{"formula": "TaSi6C3Ge4", "sg": "R3m", "xc": "PET-MAD-S 1.6 (machine-learned potential)", "bulk modulus [GPa]": 114}